First-principles data

monoclinic HfO2 (space group P21/c), C_{O}-Nb_{Hf} pair, charge state -1, 4-fold coordinated O site, C1 symmetry
functional: RPBE at r2SCAN's lattice
C–Nb bond length at the defect: 1.921 Å